Computed values

Calculations on [RuO3(C2H5NO2)(H2O)]⁰(aq) (trigonal bipyramidal, triplet, ligand bound by 1 amine N, protonated at carboxyl O; ligand, in any protonation state: glycinate) with B3LYP-D4/C-PCM with 12 explicit outer waters yield a mean bond length from Ru to the ligand's amine N of 2.095 Å, a mean bond length from Ru to oxo of 1.746 Å, a mean bond length from Ru to water of 2.116 Å, a number of hydrogen bonds donated to the outer waters of 4 and a number of hydrogen bonds accepted from the outer waters of 6.
With r2SCAN meta-GGA, we obtain for a Ga atom (bonded to 4 O; 3.66 Å from the defect) (the higher in shift of 2 such) at interstitial H (charge -1; as H on metal; nearest metals Ga at 1.6 Å, Ga at 2.4 Å, Zn at 3.0 Å, Zn at 3.2 Å and Zn at 3.3 Å) in gallium zinc oxide (amorphous, 1 Ga per 2 Zn) (remark: not checked against measurements; a learned potential made the glass; usually not the lowest form at this charge; includes a lasting rearrangement of the glass; without the cell's charged background, about 0.2 eV higher per unit of positive charge; with the core hole its sign may differ) an initial-state Ga 1s binding-energy shift (relative to its element's mean in the defect-free film) of 0.26 eV and an initial-state Ga 1s binding-energy shift (relative to the same atom without the defect) of 0.06 eV.
With r2SCAN on HSE06 geometries, we obtain for the fluorine-hydrogen pair (F_O–H_i) in θ-alumina (space group #12) (charge +1, spin 1/2, on the O site with 3 Al at a mean 1.83 Å, about C1 symmetry, nucleus: O with 3 Al at 1.73 to 1.84 Å, 2.51 Å from the atom with the most spin) (remark: this charge is never the stable one; in a test radical the isotropic part was over 25% off the all-electron value) an isotropic ¹⁷O hyperfine coupling a of -40.7 MHz and an axial ¹⁷O hyperfine coupling b (A∥ = a + 2b) of -8.15 MHz.
With DD-PBE0 on HSE06 geometries, we obtain for molybdenum on the zirconium site (Mo_Zr) in monoclinic zirconia (charge +1, spin 1/2, about C1 symmetry) a net spin on all the Mo atoms of 0.81 electrons, a net spin on all the O atoms of 0.16 electrons and a net spin on all the Zr atoms of 0.03 electrons.
Calculations on a V_Ga + 3H complex near the amorphous SiO2/amorphous InGaZnO4 interface (2.6 Å into the amorphous InGaZnO4 from interface 1) with TASK (remark: one site in one model; a metastable level in HSE06; the glass itself may hold the carrier; includes a wider rearrangement of the stack; the same calculation in HSE06 missed its lab check) yield a transition level above valence band of amorphous InGaZnO4 (+2/+1) of 0.87 eV.
With r2SCAN+rVV10//rev-vdW-DF2, we obtain for the reaction Ir(EtCp)(chd)* + O* → Ir(chd)* + cyclo[C(CH2CH3)(O)CHCHCHCH]* on Ir(211) (chd: 1,3-cyclohexadiene) (remark: this method puts whole depositions too far uphill; an adsorbate's ring lies on the surface, and has nearly left its metal) a reaction energy (each species adsorbed separately) of -0.48 eV.
With r2SCAN meta-GGA, we obtain for an O atom (bonded to 2 In, 1 Ga and 1 Zn; 2.92 Å from the defect) at interstitial H (charge -1; as H on metal; nearest metals Zn at 1.8 Å, Zn at 1.8 Å, Zn at 2.5 Å, Zn at 2.7 Å and In at 3.0 Å) in amorphous In-Ga-Zn-O (In:Ga:Zn = 1:1:2) (remark: such values missed their lab check; a learned potential made the glass; usually not the lowest form at this charge) a quadrupole coupling C_Q of ¹⁷O of 2.77 MHz and a field-gradient asymmetry η of 0.38.
Calculations on the reaction Mg-O-H* + Ti(OMe)4 → Mg-O-Ti(OMe)3* + MeOH (next cycle's ligand exchange; following O-H* + MgCp2 → O-Mg(C5H5)* + CpH and then O-Mg(C5H5)* + H2O → O-Mg(OH)* + CpH; the grafted Mg is bonded to two O and one OH of the surface) on (101)-oriented alpha-cristobalite SiO2 with a silanol number of 4.9 OH/nm2 (all single silanols) (1.63 nm² cell) with RPBE//r2SCAN+rVV10 (remark: r2SCAN+rVV10 missed its lab check on barriers; the starting surface has a lower form) yield an activation barrier (from the adsorbed state) of 0.72 eV, a transition-state energy (relative to the separated reactants) of -0.07 eV, a reverse barrier (from the adsorbed products) of 0.41 eV and an overall barrier (largest rise from any state to a later one, desorption included) of 0.72 eV.
Calculations on titanium on the aluminum sublattice at a threading edge dislocation with b = 1/3⟨11-20⟩ in aluminum nitride (space group #186) (Burgers vector 1/3⟨11-20⟩, line along [0001], glide plane (1-100), core structure: 4 ring, one defect per 10.0 Å of line) with r2SCAN meta-GGA (remark: this method missed its lab check in Si; the clean core has a lower form, which was corrected for) yield a binding energy to the dislocation (positive if they attract, Fermi level 0.56 eV above the valence band) of 1.04 eV and a binding energy to the dislocation (positive if they attract, Fermi level 3.09 eV above the valence band) of 1.88 eV.
With rev-vdW-DF2, we obtain for Rh(EtCp)(cod) adsorbed on Rh(111) precovered with 5.7 CO per nm² (1.57 nm² cell, cod: 1,5-cyclooctadiene) (remark: this method missed its lab check on clean surfaces) an adsorption energy (negative if bound) of -2.59 eV and a change in adsorption energy from the clean surface (positive if weaker) of -1.02 eV.
With PBEsol ΔSCF on r2SCAN+rVV10 geometries, we obtain for a C atom (bonded to 3 H and N; the lower in binding energy of 2 such) of intact adsorbed SiMe3(NMe2) on bare 4H-SiC(11-20) (coverage 0.93 per nm²) (remark: not checked against measurements; at best metastable, as a reacted form is lower) a core-level C 1s binding-energy shift (relative to C bonded to 3 H and N in gaseous SiMe3(NMe2)) of -0.35 eV.
With HSE06 hybrid DFT, we obtain for a Si dangling bond (backed by three N) after H addition, near the interface of Si3N4 on the polar faces of Al0.25Ga0.75N (1.0 Å into the amorphous Si3N4 from interface 2, the N face, (000-1), of Al0.25Ga0.75N against Si3N4) (remark: one site in one model; a lower structure may be missing; a form with H as a separate proton is probably lower; not checked against measurements) a binding energy (positive if bound) relative to interstitial H 5.7 Å into the amorphous Si3N4 (Fermi level at the VBM of Al0.25Ga0.75N) of -3.88 eV.
Calculations on an H atom (neighbours In at 1.83 Å (which has 4 O); nearest O at 2.63 and 2.74 Å) at an O vacancy with one H 2.5 Å away (charge -1; as H on metal; the missing O was bonded to 3 In and 1 Zn; the metals nearest to the vacant site are In at 1.6 Å, In at 1.8 Å, Zn at 2.7 Å, In at 2.7 Å and In at 3.3 Å) in amorphous In-Ga-Zn-O (In:Ga:Zn = 5:1:3) with HSE06 on r2SCAN geometries (remark: such values missed their lab check, which had only other elements; a learned potential made the glass; metals trap two of the electrons, and in HSE06 such forms are almost never as stable as charge +1) yield a quadrupole coupling C_Q of ²H of 0.041 MHz and a field-gradient asymmetry η of 0.20.
With PBEsol on HSE06 geometries, we obtain for the carbon-silicon pair (C_N–Si_B) in cubic boron nitride (charge +1, spin 1/2, about C3v symmetry, nucleus: N with 3 B at 1.57 Å and 1 Si at 1.69 Å, 2.81 Å from the atom with the most spin, mean of 3 alike) (remark: probably depends on the cell's size) an isotropic ¹⁴N hyperfine coupling a of 0.71 MHz, an axial ¹⁴N hyperfine coupling b (A∥ = a + 2b) of 1.28 MHz, a quadrupole coupling eQVzz/h of ¹⁴N of -0.84 MHz and a net spin on the atom (in its Voronoi cell) of 0.019 electrons.
With binary-encounter-Bethe (BEB) theory on G0W0 levels//ωB97X-D3(BJ), we obtain for gaseous GaF3(OMe2) (name: (dimethyl ether)trifluorogallium) (remark: not checked against measurements) a total electron-impact ionization cross section at 200 eV of 11.9 Å², a total electron-impact ionization cross section at 500 eV of 7.80 Å² and a total electron-impact ionization cross section at 1000 eV of 4.98 Å².
With r2SCAN meta-GGA, we obtain for an O atom (bonded to 2 In and 3 Zn; to 2 In and 1 Zn without the defect; 3.03 Å from the defect) at an O vacancy holding one H (charge +1; as H on metal; the missing O was bonded to 1 In and 3 Zn; nearest metals Zn at 2.1 Å, Zn at 2.2 Å, Zn at 2.4 Å, In at 2.4 Å and Zn at 3.1 Å) in indium zinc oxide (amorphous, 1 In per 5 Zn) (remark: such values missed their lab check; a learned potential made the glass) a quadrupole coupling C_Q of ¹⁷O of 3.87 MHz and a field-gradient asymmetry η of 0.46.
Calculations on the surface of amorphous HfO2, initially clean, with HF adsorbed at an areal density of 15.1 nm⁻² (1.20 nm² cell) with RPBE//r2SCAN+rVV10 (remark: a rebuilt layer, which a real surface needn't reach; one patch of a glass that a learned potential made) yield a shift of the vacuum level from the unmodified surface (against the potential deep in the slab) of 0.13 eV.
With RPBE on r2SCAN+rVV10 geometries, we obtain for a zero-bias junction of FE ZrO2(001) (Pca2_1) with Ti-terminated TiN(111) on both sides (8 cation planes thick, rock-salt TiN strained to fit the film, abrupt single-domain model, polarization counted from cubic fluorite, with 1/2 F added for each outermost cation at its top interface, polarized toward the top interface) (remark: not checked against measurements; includes any change in the interface's reconstruction) an energy change from the stoichiometric interface (relative to F2 at 0 K, uncorrected) of -4.30 eV per F added.
With HSE06 hybrid DFT, we obtain for an O vacancy in the interfacial region between Al2O3 and the In-terminated InP(001) substrate (0.1 Å into the amorphous Al2O3 from interface 1, the upper cation-terminated (001) face of InP against Al2O3, at a site bonded to 1 Al + 2 In) (remark: one site in one model; includes a wider rearrangement of the stack; not converged with the cell's size; a charge may be bound only by the small cell; this method missed its lab check) an effective correlation energy U (charge 0) of 1.58 eV.
With r2SCAN ΔSCF, we obtain for an In atom (with a share of the trapped electrons; neighbours O at 2.16, 2.18, 2.30 and 2.50 Å; nearest metal Ga at 2.78 Å; 3.07 Å from the defect) at an O vacancy holding one H (charge -1; as H on metal; the missing O was bonded to 3 In; nearest metals In at 2.0 Å, In at 2.1 Å, In at 2.3 Å, In at 3.1 Å and In at 3.3 Å) in amorphous In-Ga-Zn-O (In:Ga:Zn = 4:1:1) (remark: not checked against measurements; a learned potential made the glass; metals trap two of the electrons, and in HSE06 such forms are almost never as stable as charge +1; includes a lasting rearrangement of the glass; without the cell's charged background, about 0.2 eV higher per unit of positive charge) a core-level In 3d binding-energy shift (relative to its element's mean in the defect-free film) of -0.02 eV.
Calculations on SiH2I2* → SiHI2* + H* on CoSi2(111), Si-terminated, 1.3 iPr-amd nm⁻² precoverage (1.49 nm² cell, iPr-amd: N,N'-diisopropylacetamidinate) with optB88-vdW//rev-vdW-DF2 (remark: not checked against measurements) yield a reaction energy (each species adsorbed separately) of -0.82 eV.
Calculations on a shorted capacitor of polar (Pca21) ZrO2 (111) between V(111) electrodes (6 cation planes thick, bcc V strained to fit the film, abrupt single-domain model, polarization counted from cubic fluorite) with RPBE on r2SCAN+rVV10 geometries (remark: not checked against measurements; an electrode reconstructed) yield an out-of-plane electric field in the film (negative if it opposes the polarization) of 1.0 MV/cm.
With r2SCAN + harmonic transition-state theory, we obtain for F migration by the interstitial mechanism in Pd (space group Fm-3m) (remark: not checked against measurements; run without spin, though r2SCAN would give the crystal moments; most of the impurity would be trapped at vacancies, so a measured diffusivity would be lower) a log10 of the diffusivity in m²/s (100 °C) of -9.5, a log10 of the diffusivity in m²/s (400 °C) of -8.0, a log10 of the diffusivity in m²/s (800 °C) of -7.3, an activation energy of diffusion (Arrhenius slope at 400 °C) of 0.25 eV and a log10 of the diffusion prefactor D0 in m²/s (400 °C) of -6.1.
With PBEsol + non-self-consistent spin-orbit coupling on rescaled r2SCAN geometries, we obtain for an unsupported Ø 0.64 nm nanowire with [10-10] axial orientation, made of Pd2Al3 (space group #164) (15 atoms per repeat, as Al9Pd6, 300 K, current along the wire) (remark: not checked against measurements; partly reconstructed from the ideal cut) a ballistic conductance of 3.10 G₀, a ballistic conductance per cross-sectional area of 0.738 ×10¹⁵ S/m², a ratio to the bulk's ballistic conductance per area of 1.30 and a ratio to the bulk's conductivity (at the same constant relaxation time) of 0.694.